Simulation summary

- interface model 3 of SiO2 on Si(001), Si dangling bond (backed by three Si, a centre of the Pb family) with added H near the interface, 0.9 Å into the Si from interface 1: HSE06 (remark: one site in one model; shallow levels aren't counted; a lower structure may be missing) Fermi-level-independent charge state within the band gap of Si 0.00 e